{"compound": "α-cristobalite SiO2(101) with 4.9 single silanols per nm²", "system": "band of the umbrella of CH3 bonded to Al (2 modes per cell) at the reacting site after the step O-SiMe3* + AlMe3 → O-AlMe2* + SiMe4 (earlier: SiMe3(NMe2) binds at O-H and loses NMe2 as HNMe2), 1.6 nm² cell", "method": "r2SCAN+rVV10", "remark": "not checked against measurements; the product may have lower forms", "infrared intensity (per cell, field normal to the surface) [km/mol]": 16}
{"compound": "4H-SiC", "space_group": "P63mc", "system": "C on Si's site next to Mg on Si's site, 4H polytype, charge 0, spin 1, on the hexagonal site of Si and the quasi-cubic site of Si, about C1 symmetry, nucleus: Mg with 4 C at 2.09 to 2.21 Å, part of the defect, 3.12 Å from the atom with the most spin", "method": "PBEsol on HSE06 geometries", "remark": "the ground state is unsure; the isotropic part lacks core polarization", "isotropic ²⁵Mg hyperfine coupling a [MHz]": 1.81, "axial ²⁵Mg hyperfine coupling b (A∥ = a + 2b) [MHz]": -1.21}
{"compound": "amorphous ternary oxide containing indium and zinc in a mole ratio of 1 to 5", "system": "Zn atom (neighbours O at 1.87, 1.92, 1.99 and 2.43 Å; nearest metal Zn at 2.60 Å; 2.4 Å from the defect) at interstitial H (charge +1; as a hydroxyl; nearest metals Zn at 2.4 Å, Zn at 2.4 Å, Zn at 2.5 Å, In at 2.7 Å and Zn at 2.7 Å)", "method": "r2SCAN ΔSCF", "remark": "not checked against measurements; a learned potential made the glass; without the cell's charged background, about 0.2 eV higher per unit of positive charge", "core-level Zn 2p binding-energy shift (relative to its element's mean in the defect-free film) [eV]": 0.35}
{"compound": "reaction CH3* → CH2* + H* on Si-terminated tetragonal MoSi2(112) precovered with 6.5 CH3 per nm²", "system": "slab area 1.24 × 10⁻¹⁴ cm² per cell", "method": "rev-vdW-DF2", "remark": "the layer has a lower arrangement that the search missed; the surface itself rearranges; the layer rearranges into a higher form than its reference, and a lower one may exist; may include a further rebuilding of the surface", "C-H distance in the transition state (breaking bond) [Å]": 1.61, "magnitude of the transition state's imaginary frequency (rigid slab) [cm-1]": 782, "net Bader charge on the adsorbate in the transition state [e]": -1.14, "zero-point correction to the forward barrier [eV]": -0.13}
{"compound": "amorphous InGaZnO4 with 6.9 OH per nm²", "system": "band of the symmetric C-H stretch of CH3 bonded to C (one mode per cell) at the reacting site after the step O-H* + ZnEt2 → O-ZnEt* + C2H6, 1.2 nm² cell", "method": "GGA-PBEsol", "remark": "such values missed their lab check in r2SCAN+rVV10; one small patch, and a learned potential made the glass; the product may have lower forms", "harmonic wavenumber [cm-1]": 2923}
{"compound": "conversion of the ring species cyclo[CCH2CHCHCCHCHCH]* to cyclo[CCHCHCHCCHCHCH]* with release of H* onto Rh(100)", "method": "r2SCAN+rVV10//rev-vdW-DF2", "remark": "not checked against measurements", "reaction energy (each species adsorbed separately) [eV]": -0.20}
{"compound": "gaseous SiMe(NH2)", "system": "name: amido(methyl)silicon", "method": "binary-encounter-Bethe (BEB) theory on G0W0 levels//ωB97X-D3(BJ)", "remark": "not checked against measurements", "electron energy at the peak of the ionization cross section [eV]": 65}
{"compound": "a-InGaZnO (In:Ga:Zn = 2:3:1)", "system": "H atom (neighbours Ga at 1.70 Å (which has 4 O), In at 2.16 Å (5 O); nearest O at 2.48 and 2.48 Å) at interstitial H (charge -1; as H on metal; nearest metals Ga at 1.7 Å, In at 2.2 Å, Ga at 2.8 Å, Zn at 2.9 Å and In at 3.0 Å)", "method": "HSE06 on r2SCAN geometries", "remark": "such values missed their lab check, which had only other elements; a learned potential made the glass; usually not the lowest form at this charge; includes a lasting rearrangement of the glass", "quadrupole coupling C_Q of ²H [MHz]": 0.065, "field-gradient asymmetry η": 0.07}
{"compound": "a free-standing (101) film of 8 cation layers cut from polar orthorhombic (Pca21) Hf0.5Zr0.5O2", "system": "polar axis c, Hf and Zr in alternate planes, with 1 × (OH⁻ added on the positive face and H⁺ added on the negative face) per 37 Å² cell", "method": "PBEsol on r2SCAN+rVV10 geometries", "remark": "not checked against measurements; the bare film is only metastable", "energy change from the bare film (per pair of charges put on the faces, taking up H2O, negative if favorable) [eV]": -2.941}
{"compound": "baddeleyite-type hafnium oxide", "system": "La_{Hf}-Zr_{Hf} complex, charge 0, spin 1/2, about C1 symmetry, nucleus: O with 2 Hf at 2.04 to 2.10 Å, 1 O at 2.09 Å and 1 La at 2.36 Å, with the most spin", "method": "r2SCAN on HSE06 geometries", "quadrupole coupling eQVzz/h of ¹⁷O [MHz]": -7.39, "net spin on the atom (in its Voronoi cell) [electrons]": 0.461}
{"compound": "near-interface Ge vacancy in GeO2/Ge(001)", "system": "4-fold Ge-coordinated site in Ge, 7.9 Å away from interface 1, EF = EV(Ge), μ from elemental Ge", "method": "HISS", "remark": "one site in one model; not converged with the cell's size; not checked against measurements", "formation energy (charge +1) [eV]": 3.89, "formation energy (charge -1) [eV]": 3.99, "formation energy (charge -2) [eV]": 4.46, "formation energy (charge -3) [eV]": 5.32}
{"compound": "a-InGaZnO (In:Ga:Zn = 1:2:1)", "system": "In atom (bonded to 5 O; 3.78 Å from the defect) at interstitial H (charge +1; as a hydroxyl; nearest metals Zn at 2.4 Å, Ga at 2.5 Å, In at 2.7 Å, Zn at 2.8 Å and Zn at 2.9 Å)", "method": "r²SCAN", "remark": "not checked against measurements; a learned potential made the glass; without the cell's charged background, about 0.2 eV higher per unit of positive charge; with the core hole its sign may differ", "initial-state In 1s binding-energy shift (relative to its element's mean in the defect-free film) [eV]": 0.15, "initial-state In 1s binding-energy shift (relative to the same atom without the defect) [eV]": -0.18}
{"compound": "wurtzite GaN", "space_group": "P63mc", "system": "Fe on Ga's site next to interstitial F, charge -1, spin 5/2, about Cs symmetry, nucleus: F with 1 Fe at 1.95 Å and 2 Ga at 1.99 Å, part of the defect, 1.95 Å from the atom with the most spin", "method": "PBEsol on HSE06 geometries", "net spin on the atom (in its Voronoi cell) [electrons]": 0.082}
{"compound": "hexagonal lanthanum oxide", "space_group": "P-3m1, No. 164", "system": "Va_{O} center, charge -2, spin 1, on the O site with 4 La at a mean 2.39 Å, about C3v symmetry, nucleus: O with 4 La at 2.35 to 2.48 Å, 8.49 Å from the atom with the most spin", "method": "DD-PBE0 on HSE06 geometries", "isotropic ¹⁷O hyperfine coupling a [MHz]": 2.38, "axial ¹⁷O hyperfine coupling b (A∥ = a + 2b) [MHz]": 0.17, "quadrupole coupling eQVzz/h of ¹⁷O [MHz]": -0.54, "net spin on the atom (in its Voronoi cell) [electrons]": -0.003}
{"compound": "monoclinic ZrO2", "space_group": "P21/c", "system": "vanadium (V, which isn't a vacancy) on Zr's site, in its lowest form at each charge", "method": "r²SCAN", "remark": "the supercell may bias an open shell's anisotropy; not checked against measurements", "slope of the formation energy with tensile biaxial strain in the (001) plane (charge 0) [meV/%]": 133, "slope of the formation energy with tensile strain under uniaxial stress along [100] (charge 0) [meV/%]": 36}
{"compound": "Ga vacancy near the interface between HfO2 and GaAs(110)", "system": "GaAs side of interface 2, 5.0 Å in, lower GaAs (110) face against HfO2, 4 As first neighbours", "method": "TASK", "remark": "one site in one model; the defect moves or rebonds away from this site; a broken-symmetry spin state; the same calculation in HSE06 missed its lab check", "effective correlation energy U (charge 0) [eV]": -0.93, "effective correlation energy U (charge -1) [eV]": 0.47}
{"compound": "cobalt disilicide", "space_group": "Fm-3m, No. 225", "system": "O_{i} center, with one cobalt atom dislodged from its original site", "method": "r2SCAN + defect scattering theory", "remark": "not checked against measurements; less reliable, as a host atom has left its site; another form may be the real one; another form has nearly the same energy", "residual resistivity in the dilute limit [μΩ cm per at.%]": 26.0}
{"compound": "the reaction Pt(MeCp)(CH3)3(g) + 10 H2(g) → Pt(s) + 9 CH4(g)", "method": "ωB97M-V with measured sublimation enthalpies", "remark": "this method missed its lab check", "reaction enthalpy at 298 K [eV]": -9.67}
{"compound": "interfacial Zn in the Rh(111)/N-TaN(0001) coincidence interface (N-terminated TaN, WC structure type)", "system": "1 solute per 1.00 nm², 16:13 surface unit cell match, twist angle 13.9°, TaN strain 1.5% and 1.5%", "method": "GGA-PBEsol", "remark": "the same calculation in r2SCAN missed its lab check; an idealized interface, with no sites tried inside the TaN; the fracture surfaces are metastable", "Rice-Wang change in the work of separation per solute atom (negative if embrittling) (solute on the Rh fracture surface) [eV]": -0.19}
{"compound": "β-gallium oxide", "space_group": "C2/m, No. 12", "system": "Al_{Ga}-Mg_{Ga} complex, lowest-energy configuration for each charge state", "method": "HSEsol", "remark": "not checked against measurements", "transition level above valence band (0/-1) [eV]": 0.75, "pressure coefficient of the transition level's height above the valence band (0/-1) [meV/GPa]": -5, "pressure coefficient of the transition level's depth below the conduction band (0/-1) [meV/GPa]": 49}
{"compound": "an O vacancy near the interface of amorphous SiO2 on β-Ga2O3(-201)", "system": "0.9 Å into the β-Ga2O3 from interface 2, total charge +1, reaction: H in the O vacancy → the vacancy + H on a nearby anion", "method": "HSE", "remark": "one path at one site in one model; the products have a lower arrangement; not checked against measurements", "reverse barrier [eV]": 0.51, "reaction energy (final less initial state) [eV]": 1.03}
{"compound": "amorphous Al2O3 with 7.2 OH groups/nm²", "system": "C atom (bonded to 3 H and C; 5.2 Å above the adsorbate-free surface's top heavy atom; one of 3 alike) of intact adsorbed Hf(NEtMe)4, surface coverage 0.45 nm⁻²", "method": "r2SCAN on r2SCAN+rVV10 geometries", "remark": "one small patch, and a learned potential made the glass; the surface is metastable, as it has a lower form; at best metastable, as a reacted form is lower", "Bader charge of C (ground state) [e]": -0.07, "Bader charge of C (with the core hole, counting its charge) [e]": -1.08, "adsorbate's gain of Bader electrons with the core hole (which overstates the charge transfer)": 0.07, "range of the initial-state C 1s shifts over the like atoms (highest less lowest) [eV]": 0.06}
{"compound": "polar orthorhombic (Pca21) HfO2 with Sn on 6.25% of the cation sites", "system": "(001) thin film, in-plane biaxial strain +2%, one Hf30Sn2O64 quasirandom supercell, homogeneous ferroelectric switching along the Pbcm path in which O²⁻ penetrates the cation planes", "method": "r²SCAN", "remark": "not checked against measurements", "switching barrier [meV per formula unit]": 197.8, "energy of the reversed state relative to the start, with the dopants left in place [meV per formula unit]": 0.2, "spontaneous polarization (half the charge switched along c) [μC/cm²]": 77.0}
{"compound": "a-InGaZnO (In:Ga:Zn = 4:1:1)", "system": "O atom (bonded to 3 In; 3.13 Å from the defect) at an O vacancy holding one H (charge -1; as H on metal; the missing O was bonded to 4 In; nearest metals In at 1.6 Å, In at 2.0 Å, In at 2.3 Å, In at 2.7 Å and In at 3.8 Å)", "method": "LAK on r2SCAN geometries", "remark": "such values missed their lab check; a learned potential made the glass; it may ionize in a larger cell; metals trap two of the electrons, and in HSE06 such forms are almost never as stable as charge +1", "quadrupole coupling C_Q of ¹⁷O [MHz]": 4.57}